Task: estimate the r2SCAN result for MgBeSiO4 [Pnma] (nonmagnetic calculation).
Answer: crystal density 3.02 g cm⁻³ and cohesive energy (E_coh) 5.95 eV per atom

Q: What does r2SCAN give for Ta3V5N10(201) [Cmcm]?
A: The surface energy γ is 2.0 J m⁻².

Task: estimate the r2SCAN+rVV10 result for Si2O3Se(100) [Ima2].
Answer: surface energy γ 1.5 J m⁻²

Task: estimate the HSE06+D3 result for ScAsO3 [R-3] (temperature: 300).
Answer: average lattice thermal conductivity without isotope scattering at 300 K from the Boltzmann transport equation using HSE06 15.70 W/m·K, four-phonon scattering rate normalized to the total rate for heat-carrying phonons at 300 K (BTE at the HSE06 level) 3.4 % and phonon mean free path at 50% cumulative lattice thermal conductivity at 300 K (BTE, HSE06) 71.3 nm

Q: What does PBEsol give for Pd2Al [Fm-3m]?
A: The bulk modulus K is 148 GPa.

Task: estimate the Boltzmann equation in r2SCAN+U result for cubic copper oxyselenite (temperature: 300).
Answer: mean relative phonon linewidth at 300 K (r2SCAN+U) 7.2 % and off-diagonal share of the phonon thermal conductivity at 300 K (Hubbard-corrected r2SCAN) 60 %

Q: What does Boltzmann equation in r2SCAN+rVV10 give for Zn3GaSbTe3 [Pmm2] (temperature: 300, grain: 50)?
A: The average κ_L at 300 K (BTE, r2SCAN) is 13.20 W/m·K, the lowest directional κ_L at 300 K (r2SCAN, phonon BTE) is 12.13 W/m·K, the anisotropy factor κ_lat(max)/κ_lat(min) at T = 300 K from the BTE with the r2SCAN meta-GGA is 1.18, the mean fractional phonon linewidth at T = 300 K from r²SCAN Boltzmann transport calculations is 0.93 %, the fraction of the phonon thermal conductivity carried by interband tunneling at 300 K (r2SCAN BTE) is 0.70 % and the r²SCAN+rVV10 κ_l,avg at T = 300 K and grain size d = 50 nm is 4.1 W/m·K.

Q: What does HSE06 give for PaCoPb [F-43m]?
A: The calculated lowest direct bandgap is 1.33 eV.

Q: What does r2SCAN give for rocksalt radium selenide?
A: The crystal density is 6.31 g cm⁻³, the formation energy ΔE_cp relative to the most competing phases is -321 meV atom⁻¹ and the cohesive energy (E_coh) is 4.24 eV per atom.
Measurements on RaSe (Fm-3m) find a density of 6.43 g/cm³.

Q: What does PBEsol give for NaBaMgGaSe4 [I-4]?
A: The G is 16 GPa and the Young's modulus of elasticity is 41 GPa.

Task: estimate the r2SCAN result for Fe3Ni [R-3m].
Answer: net magnetic moment μ 2.3 μB per atom

Q: What does HSE06+D3 give for indium monoselenide [P-6m2]?
A: The net magnetic moment μ is 0.0 μB per atom.

Q: What does r2SCAN give for Zr2BeB3 [P6/mmm]?
A: The line resistivity at 8 nm linewidth and 300 K (square cross-section, r2SCAN) is 24.9 μΩ-cm.

Task: estimate the r2SCAN result for Re3CoOs [Pmma] (remark: the magnetic order is undecided).
Answer: largest atom-resolved magnetic moment 1.49 μB, spontaneous magnetization 0.05 T, magnitude of the spin polarization at the Fermi level 17 % and min(E_non-FM) − E_FM -57.8 meV per magnetic atom

Task: estimate the r2SCAN result for PaRuGe [Cmcm].
Answer: volume per atom 19 A^3/atom

Task: estimate the r2SCAN, with independent particles result for Ta5Pd3Se [P4/nmm].
Answer: film k at 248 nm 2.55 and optical constant n of the film at a wavelength of 248 nm 2.40

Task: estimate the r2SCAN result for SrPd2Zn2 [I4/mmm].
Answer: crystal density 7.19 g cm⁻³, formation energy ΔE_cp relative to the most competing phases 50 meV atom⁻¹, cohesive energy (E_coh) 3.15 eV per atom and Fermi-level density of states 0.31 per eV per atom

Task: estimate the r2SCAN with the gap of HSE06, with independent particles result for MgPdF6 [R-3].
Answer: film k at 193 nm 0.96 and optical constant n of the film at a wavelength of 193 nm 2.07

Task: estimate the HSE06 with spin-orbit coupling result for germanium monotelluride [Cmc2_1].
Answer: E_g,dir − E_g (HSE06+SOC) 0.50 eV and spin–orbit lowering of the HSE06 gap E_g 0.10 eV

Q: What does the bands' velocities (r2SCAN, with PBEsol's spin-orbit correction) give for Ba8Rh2Pt [C2/m]?
A: The unscreened free-carrier plasma energy (r2SCAN meta-GGA, any SOC correction included) is 1.85 eV.

Task: estimate the r2SCAN result for Al2SnO5 [C2/c].
Answer: volume per atom 10 A^3/atom

Q: What does r2SCAN give for ScTc2 [P6_3/mmc]?
A: The bulk modulus K is 199 GPa.

Q: What does r2SCAN give for a (60-1)-oriented surface of vanadium dioxide(B) [C2/m]?
A: The electron work function is 5.0 eV.
Measurements on VO2 (P21/c) find a work function of 4.81 eV.

Task: estimate the Meep, on r2SCAN result for SrRe3OsSi2 [Amm2].
Answer: dense-line contrast of the mask 93.0 % and best focus (BF) difference between two pitches on the photomask 7.9 nm